First-principles data

compound & symmetry & case & method & result \\
\hline
HfTi$_{4}$Te$_{10}$ & P$\bar{3}$m1 & - & mBEEF & density of states within about 0.4 eV of the Fermi energy 0.438 states/eV per atom \\
BeCu2SnTe4 & I-4 & S substituting for Te, 1 in 16 & GW (G0W0 from r2SCAN) & calculated largest E$_{g}$ near the Fermi energy 0.447 eV; calculated HOMO-LUMO gap 0.447 eV \\